{"formula": "gas-phase reaction SiCpMe3 → SiMe3 + Cp", "xc": "a collision-limit estimate on ωB97M(2)//PBE0-D3(BJ)", "remark": "not checked against measurements", "log10 k∞ (s⁻¹), upper bound, 200 °C": -16.5, "log10 k∞ (s⁻¹), upper bound, 300 °C": -10.2, "log10 k∞ (s⁻¹), upper bound, 400 °C": -5.8}